{"compound": "cerium-doped tetragonal-phase Hf0.5Zr0.5O2 (P42/nmc), doping level 12.5% of cation sites", "system": "0% biaxial strain relative to the polar phase's (111) plane, lowest-energy orientation for this phase, one Hf14Zr14Ce4O64 SQS cell", "method": "r2SCAN+rVV10", "remark": "the tetragonal cell is distorted, and is tetragonal only on average", "density [g cm⁻³]": 8.116, "effective polar phonon frequency ω_eff [cm⁻¹]": 226}
{"compound": "solid Ru(C5H4Me)(CO)2Cl", "system": "molecular crystal, sp. gr. P21/c, Z(primitive) = 4", "method": "rev-vdW-DF2", "density [g cm⁻³]": 1.965, "lattice parameter (unique axis) [Å]": 9.878, "wavenumber of the softest optical mode at Γ [cm⁻¹]": 19}
{"compound": "wurtzite AlN co-doped with Mg (25% of cation sites) and Mo (8.33% of cation sites)", "system": "0 GPa, Al32Mg12Mo4N48 quasirandom supercell, single configuration", "method": "r2SCAN+rVV10", "density [g cm⁻³]": 3.417}
{"compound": "O-deficient, Co-doped monoclinic HfO2 (P21/c), 6.25% of cation sites holding Co and 3.12% of O sites empty for charge neutrality", "system": "0 GPa, Hf30Co2O62 quasirandom supercell, single configuration", "method": "r2SCAN+rVV10", "density [g cm⁻³]": 9.817, "effective polar phonon frequency ω_eff [cm⁻¹]": 345}
{"compound": "solid Ti(C5Me5)(C6H13N2)(Me)2 (C6H13N2 has SMILES CCN=C(C)[N-]CC)", "system": "molecular crystal, space group P212121, 4 formula units per primitive cell, hypothetical packing copied from the Hf analogue", "method": "rev-vdW-DF2", "density [g cm⁻³]": 1.161, "shortest lattice parameter [Å]": 8.060, "length of the second-longest crystallographic axis [Å]": 14.866, "longest unit-cell edge [Å]": 15.585}
{"compound": "polar orthorhombic (Pca21) ZrO2 with Gd on 12.5% of the cation sites, Si on 6.25% of the cation sites and compensating vacancies on 3.12% of the O sites", "system": "stress-free, one quasi-random Zr26Gd4Si2O62 cell", "method": "r2SCAN+rVV10", "remark": "the polar phase is strongly distorted", "density [g cm⁻³]": 6.102, "effective polar phonon frequency ω_eff [cm⁻¹]": 243}
{"compound": "solid Al2(C2H6NO)2(Et)4 (C2H6NO has SMILES NCC[O-])", "system": "molecular crystal, space group P21/c, 2 formula units per primitive cell", "method": "rev-vdW-DF2", "density [g cm⁻³]": 1.166, "lattice parameter (unique axis) [Å]": 9.836, "wavenumber of the softest optical mode at Γ [cm⁻¹]": 40}
{"compound": "Al6Re", "space_group": "Cmcm", "system": "randomly placed Re vacancies, 6.1 per 100 lattice sites, or 43% of the Re sites", "method": "PBEsol", "remark": "the perfect host distorts too", "density [g cm⁻³]": 4.07, "ΔV/V_0 vs. the defect-free crystal with equal site count (uncertainty ≥ 0.5 percentage points) [%]": -2.5}
{"compound": "O-deficient, Sc-doped monoclinic Hf0.5Zr0.5O2 (P21/c), 12.5% of cation sites holding Sc and 3.12% of O sites empty for charge neutrality", "system": "+2% biaxial strain relative to the polar phase's (001) plane, lowest-energy orientation for this phase, one Hf14Zr14Sc4O62 SQS cell", "method": "r2SCAN+rVV10", "density [g cm⁻³]": 7.397, "effective polar phonon frequency ω_eff [cm⁻¹]": 349}
{"compound": "amorphous TaN", "system": "without spin", "method": "RPBE on rescaled r2SCAN cells", "remark": "not checked against measurements; a learned potential made the glass", "density [g cm⁻³]": 13.02}
{"compound": "HfSi2", "space_group": "Cmcm", "system": "random substitution of silicon by hafnium, 5.9 defects per 100 lattice sites, i.e. 9% of the Si sublattice", "method": "PBEsol", "remark": "many defects may have changed form on relaxing; a cell changed shape, which a film might not allow", "density [g cm⁻³]": 8.79, "ΔV/V_0 vs. the defect-free crystal with equal site count (uncertainty ≥ 0.5 percentage points) [%]": 3.6}
{"compound": "tetragonal (P42/nmc) HfO2 with La on 3.12% of the cation sites and F on 1.56% of the anion sites", "system": "stress-free, one quasi-random Hf31LaO63F cell", "method": "r2SCAN+rVV10", "remark": "the tetragonal cell is distorted, and is tetragonal only on average", "density [g cm⁻³]": 10.377, "effective polar phonon frequency ω_eff [cm⁻¹]": 184}
{"compound": "solid Al2(tBu)2(NEtMe)2Cl2", "system": "molecular crystal, sp. gr. P-421c, Z(primitive) = 4", "method": "rev-vdW-DF2", "density [g cm⁻³]": 1.162, "lattice constant a [Å]": 11.899, "lattice constant c [Å]": 14.348}
{"compound": "structurally amorphous Hf2Si", "system": "melt-and-quench method", "method": "PBEsol", "remark": "not fully relaxed; a learned potential made the glass", "density [g cm⁻³]": 11.3, "volume change from the I4/mcm crystal with as many atoms (uncertain by 0.5 points or more) [%]": 3.8}
{"compound": "titanium-doped tetragonal-phase HfO2 (P42/nmc), doping level 3.12% of cation sites", "system": "0 GPa, Hf31TiO64 quasirandom supercell, single configuration", "method": "r2SCAN+rVV10", "density [g cm⁻³]": 10.419, "effective polar phonon frequency ω_eff [cm⁻¹]": 152}
{"compound": "monoclinic (P21/c) Hf0.5Zr0.5O2 with La on 6.25% of the cation sites and compensating vacancies on 1.56% of the O sites", "system": "clamped to the polar phase's (111) plane at +3% biaxial strain, in its own lowest orientation, one quasi-random Hf15Zr15La2O63 cell", "method": "r2SCAN+rVV10", "density [g cm⁻³]": 7.985, "effective polar phonon frequency ω_eff [cm⁻¹]": 321}
{"compound": "polar orthorhombic (Pca2_1) HfO2, Zr on 75% of cation sites, dopants filling adjacent cation planes in turn, planes normal to the polar phase's c axis", "system": "σ = 0, Zr24Hf8O64 supercell", "method": "r2SCAN+rVV10", "density [g cm⁻³]": 7.148, "effective polar phonon frequency ω_eff [cm⁻¹]": 309}
{"compound": "CuAl2", "space_group": "I4/mcm", "system": "randomly distributed N interstitials, concentration of 11.9 per 100 host sites", "method": "PBEsol", "remark": "a cell changed shape, which a film might not allow", "density [g cm⁻³]": 4.46, "ΔV/V_0 vs. the defect-free crystal with equal site count (uncertainty ≥ 0.5 percentage points) [%]": 5.2}
{"compound": "O-deficient, Fe-doped monoclinic ZrO2 (P21/c), 12.5% of cation sites holding Fe and 3.12% of O sites empty for charge neutrality", "system": "0 GPa, Zr28Fe4O62 quasirandom supercell, single configuration", "method": "r2SCAN+rVV10", "density [g cm⁻³]": 5.680, "effective polar phonon frequency ω_eff [cm⁻¹]": 336}
{"compound": "CoSi2", "space_group": "Fm-3m", "system": "randomly distributed O interstitials, concentration of 12.1 per 100 host sites", "method": "PBEsol", "density [g cm⁻³]": 4.86, "ΔV/V_0 vs. the defect-free crystal with equal site count (uncertainty ≥ 0.5 percentage points) [%]": 10.1}
{"compound": "orthorhombic Pca2_1 HfO2 with Y and Si on 12.5% and 6.25% of the cation sites and compensating V_O on 3.12% of the O sites", "system": "0 GPa, Hf26Y4Si2O62 quasirandom supercell, single configuration", "method": "r2SCAN+rVV10", "remark": "the polar phase is strongly distorted", "density [g cm⁻³]": 9.260, "effective polar phonon frequency ω_eff [cm⁻¹]": 262}
{"compound": "Ti(C10H19BN)Cl3 in the solid state", "system": "molecular crystal, sp. gr. P21/c, Z(primitive) = 4", "method": "rev-vdW-DF2", "density [g cm⁻³]": 1.468, "lattice parameter (unique axis) [Å]": 17.089}
{"compound": "ZrO2 in the tetragonal P42/nmc structure with Sb replacing 18.8% of the cations, charge-balanced by vacancies on 4.69% of the O sites", "system": "0 GPa, Zr26Sb6O61 quasirandom supercell, single configuration", "method": "r2SCAN+rVV10", "remark": "the tetragonal cell is distorted, and is tetragonal only on average", "density [g cm⁻³]": 6.107, "effective polar phonon frequency ω_eff [cm⁻¹]": 254}
{"compound": "Al/Ta co-doped tetragonal ZrO2 (P42/nmc) with 12.5% Al and 12.5% Ta on the cation sites", "system": "0 GPa, Zr24Al4Ta4O64 quasirandom supercell, single configuration", "method": "r2SCAN+rVV10", "remark": "the tetragonal cell is distorted, and is tetragonal only on average", "density [g cm⁻³]": 6.337}